Calculated properties

crystal & symmetry & case & theory & substitution energy [eV] \\
\hline
MoPt6Ni5 & Cmmm & Ga substituting for Pt (next to 2 Mo, 6 Ni and 4 Pt), 1 in 18 & DFT-PBEsol & -0.72 \\
In$_{2}$GaAs$_{2}$Sb & I$\bar{4}$m2 & Pb replacing In, 1 in 10 & DFT-PBEsol & 1.04 \\